HSE06 hybrid DFT predicts that As_{N}-As_{N} in wurtzite GaN (charge +1, spin 1/2, about Cs symmetry, nucleus: Ga with 4 N at 1.93 to 1.95 Å, 5.05 Å from the atom with the most spin, mean of 2 alike) (remark: the isotropic part lacks core polarization) has a ⁶⁹Ga isotropic hyperfine coupling of 13.0 MHz and a ⁶⁹Ga anisotropic hyperfine parameter b (A∥ = a + 2b) of 2.80 MHz. PBEsol on HSE06 geometries predicts that Mg_{Ga}-Mg_{Ga} in monoclinic Ga2O3 (charge +1, spin 3/2, on the Ga site with 6 O at a mean 2.00 Å and the Ga site with 6 O at a mean 2.00 Å, about C1 symmetry, nucleus: Ga with 4 O at 1.81 to 1.91 Å, 3.63 Å from the atom with the most spin) (remark: the isotropic part lacks core polarization) has a ⁶⁹Ga isotropic hyperfine coupling of -22.2 MHz and a ⁶⁹Ga anisotropic hyperfine parameter b (A∥ = a + 2b) of 0.65 MHz.